First-principles data

wurtzite BP, +3% [11-20] uniaxial strain, lateral dimensions fixed by GFN1-xTB (tight binding) => minimum optical phonon frequency ω_min at the Γ point (imaginary modes negative) 190.4 cm^-1
C15 ZrV2 in Fd-3m, biaxially strained by -2.4% in the (001) plane by DFT (PBEsol) => near-Fermi-level density of states (DOS, window half-width ≈ 0.2 eV) 1.786 states/eV per atom, E(ε) − E(0) 4.981 meV per atom, average in-plane stress (σxx + σyy)/2 (tensile > 0) -2.250 GPa
trigonal NbSiC2 in P3m1, under uniaxial strain of +2.4% in the [0001] direction by r2SCAN meta-GGA => near-Fermi-level density of states (DOS, window half-width ≈ 0.4 eV) 0.207 states/eV per atom, E(ε) − E(0) 8.364 meV per atom, stress along the uniaxial loading direction (positive for tension) 9.321 GPa
SiO2 in P6422, -1.2% uniaxial strain along [1-100] by DFT (PBE) => strain averaged over the two transverse directions 0.385 %
tetragonal MgZn4O5 in I-4m2 by SevenNet-0 (machine-learned potential) => GH 38.52 GPa, VRH-averaged elastic modulus E 104.9 GPa, c11 197.3 GPa, c12 67.43 GPa, c13 114.2 GPa, c33 147.4 GPa
monoclinic HfZrO4 in P21/c, biaxially strained by -1.5% in the (001) plane by DFT (PBEsol) => E(ε) − E(0) 6.372 meV per atom, average in-plane stress (σxx + σyy)/2 (tensile > 0) -5.310 GPa
monoclinic GaAlP2 in Cm by DFT-LDA => E_f -0.50 eV/atom
hexagonal Ca5As3H in P63/mcm, biaxially strained by -2% in the (0001) plane by DFT (PBEsol) => volume 21.6 A^3/atom